formula; symmetry; system; functional; remark; result; experimental value
Sn2S3Te; No. 156; -; DFT (LDA); -; average DOS within approximately ±0.2 eV of the Fermi level 0.231 states/eV per atom; -
epsilon-dititanium nitride; -; -1.2% equibiaxial strain in (100); hybrid DFT (HSE06); doubtful: the k-mesh, or the interpolation on it, may be too coarse; average DOS within approximately ±0.2 eV of the Fermi level 0.332 states/eV per atom; -
zinc metagermanate; No. 155; constrained to the NiGeO3 lattice; hybrid DFT (HSE06); -; theoretical minimum direct band gap 4.100 eV; -
Pb4HgS5; No. 79; -; rMGGAC; -; electron effective mass 0.25 mₑ; -
Ni2PdAl; No. 123; -; OFR2; -; "average DOS within approximately ±0.2 eV of the Fermi level 0.725 states/eV per atom; mean carrier speed at the Fermi energy 2.947 10⁵ m/s; spin polarisation near the Fermi level -55.46 %; largest local magnetic moment (spin contribution) 0.357 μB"; -
BeCu2GeO4; No. 82; -; DFT-PBEsol; -; E_form -1.36 eV/atom; -
KFeO3; No. 221; -; DFT-PBEsol; -; E_form -1.18 eV/atom; -
diantimony tritelluride; No. 164; +3% uniaxial deformation along [1-100]; CHGNet 0.3.0+D3(BJ) (machine-learned potential); -; "E_strain 0.566 meV per atom; longitudinal stress in uniaxial tension (+) or compression (−) 0.198 GPa"; -
niobium(IV) sulfide; No. 205; -; rVV10; -; incompressibility 116 GPa; NbS2 (phase not stated): bulk modulus = 57 GPa
lead(II) oxalate; No. 15; -0.8% equibiaxial strain in (010); hybrid DFT (HSE06); -; theoretical band gap 4.19 eV; -
Sr2CoO2ClI; I4mm; -; DFT (r2SCAN); -; E_form -2.28 eV/atom; -
Cd3Se2Te; No. 164; -; rev-vdW-DF2; -; E_form -0.41 eV/atom; -
C2HCl5; No. 62; pressurized to 0.5 GPa; HSE06+D3; -; theoretical band gap 6.30 eV; -
NpOs2Si2; No. 139; -; hybrid DFT (HSE06); -; "average DOS within approximately ±0.2 eV of the Fermi level 0.351 states/eV per atom; spin polarisation near the Fermi level 3.62 %; largest local magnetic moment (spin contribution) 3.678 μB"; -
Fe5Co6Pb; No. 71; -; MACE-MPA-0 (machine-learned potential); -; cell volume per atom 12.5 Å³/atom; -
Pb2CaNAs; P4/mmm; -; PET-OMat-S (machine-learned potential); -; min. optical phonon freq. at Γ (imag. as negative) -225.1 1/cm; -
Y2Pt3Pd3; Pmmm; +2% biaxial strain in the (001) plane; rMS-RPBEl; -; "average DOS within approximately ±0.2 eV of the Fermi level 0.759 states/eV per atom; E_strain 7.919 meV per atom; half-trace of the in-plane stress tensor (compression negative) 3.445 GPa"; -
bismuth orthoniobate; No. 36; -; WC; -; hole effective mass (harmonic mean over directions) 1.443 mₑ; -
C3H5N9; P-1; at 1.5 GPa; r²SCAN+D3(BJ); doubtful; hole effective mass (harmonic mean over directions) 4.765 mₑ; -
YbPd2Pt; No. 123; -; hybrid DFT (HSE06); doubtful: the average over energy may be far from the value at the Fermi level itself, and can even change the other way; average DOS within approximately ±0.2 eV of the Fermi level 1.075 states/eV per atom; -
CdSnO2; I-42d; -; WC; doubtful: it includes the strain energy of another functional's geometry; E_form -1.07 eV/atom; -
TaWAl10; No. 149; -; PET-OMat-S (machine-learned potential); -; cell volume per atom 15.8 Å³/atom; -
Ag2HgSnSe4; Pmn21; +1% uniaxial strain along [010]; DFT (r2SCAN); -; "E_strain 0.295 meV per atom; longitudinal stress in uniaxial tension (+) or compression (−) 0.352 GPa"; -
Co3NiSe4S4; No. 12; -; r²SCAN+rVV10; -; cell volume per atom 16.4 Å³/atom; -
Mn2Ag5Ga; No. 55; -; MS0; not the ground state; net magnetic moment μ 1.07 μB per atom; -
Ga2CS; No. 115; -; DFT-PBEsol; -; min. optical phonon freq. at Γ (imag. as negative) 146.4 1/cm; -
C6H18Cr2N12; No. 148; ε = +1.6% along [1-100], all other strain components zero; hybrid DFT (HSE06); doubtful; hole effective mass (harmonic mean over directions) 6.603 mₑ; -
Ta2WMoSe8; P-6m2; -0.8% uniaxial strain along [11-20]; rev-vdW-DF2; -; "average DOS within approximately ±0.4 eV of the Fermi level 0.381 states/eV per atom; E_strain 0.721 meV per atom; longitudinal stress in uniaxial tension (+) or compression (−) -1.254 GPa"; -
Ca2FeO3Br; P4/nmm; -; HSE06+D3(BJ); not the ground state; E_form -2.53 eV/atom; -
L12 Ni3Sn; -; -1% equibiaxial strain in (001); PBEsol+SOC; doubtful: the average over energy may be far from the value at the Fermi level itself, and can even change the other way; average DOS within approximately ±0.2 eV of the Fermi level 0.684 states/eV per atom; -
Y4Al5Zn; No. 38; ε = +1% along [100], all other strain components zero; DFT (r2SCAN); -; "average DOS within approximately ±0.2 eV of the Fermi level 0.723 states/eV per atom; E_strain 1.035 meV per atom; longitudinal stress in uniaxial tension (+) or compression (−) 1.516 GPa"; -
Sr3Ta2TiO9; No. 164; -2.4% uniaxial deformation along [11-20]; SevenNet-l3i5 (machine-learned potential); -; cell volume per atom 13.0 Å³/atom; -